Calculated properties

According to r2SCAN+DMFT at 600 K with a fixed double counting, V2Fe4GeSi (P4/mmm) (remark: with mostly assumed scattering) has a paramagnet's electronic thermal conductivity at 600 K by DMFT of 8.5 W/(m K).
At the r2SCAN+DMFT at 600 K level, NiInO3 (P63/mmc) (double counting: following, bands: r2scan, kelvin: 600) (remark: with mostly assumed scattering) shows a paramagnet's electronic thermal conductivity at 600 K by DMFT of 5.7 W/(m K).
At the r2SCAN+DMFT at 600 K with J = 1.4 eV and a fixed double counting level, Hf2Co3Ni (R-3m) (j: 1.4, double counting: fixed, bands: r2scan, kelvin: 600) (remark: with mostly assumed scattering) shows a paramagnet's electronic thermal conductivity at 600 K by DMFT of 22.5 W/(m K).
According to r2SCAN+DMFT at 600 K with a fixed double counting, CoCu3 (P-6m2) (double counting: fixed, bands: r2scan, kelvin: 600) (remark: with mostly assumed scattering) has a paramagnet's electronic thermal conductivity at 600 K by DMFT of 46.9 W/(m K).